Computed values

pristine Al-O bond near the interface of amorphous Al2O3 on one-layer WSe2, 1.8 Å into the amorphous Al2O3 from interface 1, total charge 0, reaction: among the atoms of Al-O + H2, a step that breaks Al-O and H-H and forms Al-H, Al-O and O-H
functional: HSE06+D3(BJ)
remark: one path at one site in one model; an end point may not be fully relaxed; the path dips below its end; not checked against measurements
reaction energy (negative = exothermic): 0.42 eV

SiO2/Si0.75Ge0.25(110) strained to Si, Si dangling bond (backed by three Si, a centre of the Pb family) near the interface, 0.7 Å into the Si0.75Ge0.25 from interface 2, total charge 0, reaction: Si-H + H2O → Si-OH + H2
functional: r2SCAN+rVV10
remark: one path at one site in one model; the bonds that change differ from those named; the reactants have a lower arrangement; the products have a lower arrangement; not checked against measurements
reaction energy (negative = exothermic): 0.28 eV